When Bi on Zr's site in monoclinic ZrO2 [P21/c] (charge +1, atom: Zr with 7 O at 2.05 to 2.30 Å, 3.5 Å from the defect) is calculated with PBEsol ΔSCF on r2SCAN geometries (remark: such values missed their lab check, which had only other elements), the Zr 3d core-level binding energy shift from the defect-free crystal is 0.20 eV.